## AgLiCsCl₂I (P2₁, monoclinic)
r2SCAN results
formation energy: -1.53 eV/atom